First-principles data

* trigonal ordered Mg₀.₂₅Zn₀.₇₅O (P3m1, no. 156), Al-for-Zn substitution (site 3 of 6), 16.7% Al substitution: DFT (PBE) a-axis length 3.265 angstrom, c-axis length 21.86 angstrom, avg. dopant–NN distance (4 neighbors) 1.882 angstrom, per-atom volume change ΔV/V0 2.178 %
* rhombohedral ordered Sc₀.₇₅In₀.₂₅N (R3̄m, no. 166), C-for-N substitution (next to 3 In and 3 Sc), 1 in every 16 substituted: DFT (PBEsol) a-axis length 3.209 angstrom, c-axis length 31.10 angstrom, avg. dopant–NN distance (6 neighbors) 2.264 angstrom, per-atom volume change ΔV/V0 0.679 %
* rhombohedral Al₃Ga₄P₇ (R3m, no. 160): DFT (PBE) a-axis length 3.893 angstrom, c-axis length 66.73 angstrom
* rhombohedral In₂N₈Sc₅Y (R3m, no. 160), Si-for-N substitution (site 7 of 8), 1 in every 24 substituted: DFT (r2SCAN) a-axis length 3.291 angstrom, c-axis length 64.54 angstrom, avg. dopant–NN distance (6 neighbors) 2.585 angstrom, per-atom volume change ΔV/V0 3.955 %
* orthorhombic AgCu₅Sn₂ (Pmm2, no. 25), Ga-for-Sn substitution (site 1 of 2), 12.5% Ga substitution: DFT (PBE) a-axis length 4.378 angstrom, b 5.750 angstrom, c-axis length 4.855 angstrom, avg. dopant–NN distance (12 neighbors) 2.757 angstrom, per-atom volume change ΔV/V0 -1.471 %
* Hf3ZrO8 (Pmm2), In substituting for Hf (site 2 of 2), 1 in 6: DFT (PBEsol) a-axis length 3.590 angstrom, b 7.195 angstrom, c-axis length 5.132 angstrom, avg. dopant–NN distance (4 neighbors) 2.102 angstrom, per-atom volume change ΔV/V0 1.673 %
* orthorhombic ordered Ta₀.₆Nb₀.₄C (Immm, no. 71): DFT (PBEsol) a-axis length 3.146 angstrom, b 4.446 angstrom, c-axis length 15.70 angstrom, density 11.93 g/cm³, mean NN distance 2.219 angstrom, minimum interatomic distance 2.218 angstrom
* orthorhombic Hf₂O₆Zr (C222, no. 21): DFT (r2SCAN) a-axis length 6.138 angstrom, b 10.70 angstrom, c-axis length 6.763 angstrom, density 4.070 g/cm³, mean NN distance 1.940 angstrom, mean interatomic distance between zirconium and its 4 nearest neighbouring atoms 1.961 angstrom
* monoclinic AlB₂Sb₃ (Cm, no. 8), Ge-for-B substitution, 1 in every 10 substituted: DFT (PBEsol) a-axis length 6.864 angstrom, b 11.89 angstrom, c-axis length 3.945 angstrom, avg. dopant–NN distance (4 neighbors) 2.642 angstrom, per-atom volume change ΔV/V0 3.217 %
* MgZnO2 (P3m1), F substituting for O (next to 1 Mg and 3 Zn), 16.7% F: DFT (PBE) a-axis length 3.343 angstrom, c-axis length 5.356 angstrom, avg. dopant–NN distance (4 neighbors) 2.214 angstrom, per-atom volume change ΔV/V0 5.845 %
* tetragonal ordered Sn₀.₁₂₅Ge₀.₁₂₅Si₀.₇₅ (P4̄2m, no. 111), As-for-Ge substitution, 1 in every 4 substituted: DFT (PBE) a-axis length 5.623 angstrom, c-axis length 5.686 angstrom, avg. dopant–NN distance (4 neighbors) 2.476 angstrom, per-atom volume change ΔV/V0 -0.190 %
* hexagonal NbS₄W (P6̄m2, no. 187), Sb-for-S substitution (next to 3 Nb), 6.25% Sb substitution: PBE+D3(BJ) a-axis length 3.192 angstrom, c-axis length 12.46 angstrom, avg. dopant–NN distance (3 neighbors) 2.926 angstrom, per-atom volume change ΔV/V0 1.878 %
* tetragonal GeSeTh (I4/mmm, no. 139): DFT (r2SCAN) a-axis length 4.063 angstrom, c-axis length 17.62 angstrom
* monoclinic ordered Sn₀.₅Ge₀.₅O₂ (P2/c, no. 13): DFT (PBE) a-axis length 4.608 angstrom, b 5.593 angstrom, c-axis length 5.056 angstrom, density 6.514 g/cm³, mean NN distance 1.934 angstrom, conventional unit-cell parameter β 92.53 degrees
* tetragonal Cl₈CoLi₆ (I4/mmm, no. 139), Ni-for-Li substitution, 1 in every 12 substituted: DFT (PBEsol) a-axis length 7.121 angstrom, c-axis length 10.04 angstrom, avg. dopant–NN distance (6 neighbors) 2.417 angstrom, per-atom volume change ΔV/V0 -1.023 %
* orthorhombic HfSi₆Ta₂ (C222, no. 21): DFT (r2SCAN) a-axis length 4.846 angstrom, b 8.333 angstrom, c-axis length 6.637 angstrom, density 8.785 g/cm³, mean NN distance 2.587 angstrom, minimum interatomic distance 2.559 angstrom